DFT results

- indium monotelluride (#194), free-standing 2D crystal, 3 layers thick: PBE+D3 ionization energy 4.92 eV